Task: estimate the MS1 result for NbRb$_{3}$S$_{2}$Te$_{2}$ [Fmm2].
Answer: volume per atom 40.6 Å^3/atom

Task: estimate the HSE06 result for a (001)-oriented surface of LaCrF$_{6}$ (lanthanum chromium fluoride) [Fm-3m] (4.2 Å thick film).
Answer: electron affinity (EA) 3.12 eV

Task: estimate the r2SCAN result for the (100) surface of TaIr2Cu [I4/mmm] (5.9 Å film).
Answer: surface energy σ 3.04 J/m^2

Q: What does DD-RSH-CAM give for Ag at the Si position (Ag$_{\mathrm{Si}}$) in HP-clinoenstatite MgSiO$_{3}$ (site fraction 1/8) (remark: doubtful)?
A: The calculated widest DOS gap near the Fermi level E$_{F}$ is 4.452 eV.
When undoped MgSiO3 (enstatite, Pbca) is measured, the band gap is 8.8 eV (300 K, normal-incidence specular reflectance).